Simulation summary

| formula | symmetry | system | theory | result |
|---|---|---|---|---|
| Zr<sub>3</sub>Nb<sub>3</sub>O<sub>3</sub>N<sub>7</sub> | Cm | - | SCAN | density ρ 5.37 g/cm3 |
| zircon-type ScPO4 | I41/amd | temperature: 300 | Boltzmann equation in r²SCAN+rVV10 | direction-averaged lattice thermal conductivity κ<sub>L</sub> at room temperature from dispersion-corrected r2SCAN 18.4 W/(m K); lowest directional κ<sub>L</sub> at room temperature (r2SCAN, phonon BTE) 15.61 W/(m K); lattice thermal conductivity anisotropy ratio κ<sub>max</sub>/κ<sub>min</sub> at room temperature (BTE, r2SCAN) 1.53; mean fractional phonon linewidth at room temperature from r²SCAN Boltzmann transport calculations 1.10 %; wave-like tunneling fraction of the lattice thermal conductivity at room temperature from the Boltzmann transport equation with r2SCAN 3.50 % |
| CsSbAs | C2/m | - | r²SCAN+rVV10 | density ρ 4.90 g/cm3; signed distance to the hull of all other phases (positive above) 13 meV atom⁻¹; cohesive energy 2.69 eV/atom |
| MgTiSb2O8 | Cmm2 | - | r2SCAN | compression modulus 194 GPa |
| barium gold tin telluride (BaAu<sub>2</sub>SnTe<sub>4</sub>) | C222<sub>1</sub> | - | HSE06 | calculated lowest direct bandgap 0.98 eV |
| YMn2H | C2/m | - | PBEsol | highest magnetic moment on any atom 2.43 Bohr magnetons; volume magnetization μ<sub>0M</sub> 0.31 T; Fermi-level spin polarization magnitude 13 % |
| SrCaZn2O4 | P21/c | - | r2SCAN | rigidity modulus 55 GPa; elastic modulus (E) 135 GPa |
| SrTa<sub>2</sub>O<sub>6</sub> (strontium metatantalate) | Pnma | - | r2SCAN | compression modulus 137 GPa |
| intermetallic CdIn | P6<sub>3</sub>/mmc | - | r²SCAN+rVV10 | magnetic moment 0.00 μB per atom |
| strontium calcium zinc phosphide (SrCaZnP<sub>2</sub>) | Cmc2<sub>1</sub> | - | r2SCAN | compression modulus 45 GPa |
| barium tungsten oxide (Ba<sub>2</sub>WO<sub>5</sub>) | P4mm | - | r2SCAN | static relative permittivity 18.1 |
| Nb<sub>2</sub>CH | P-3m1 | spin-orbit: if heavy | r2SCAN | r2SCAN square-wire resistivity ρ (w = 8 nm, T = 300 K, any SOC correction included) 23.4 uOhm cm |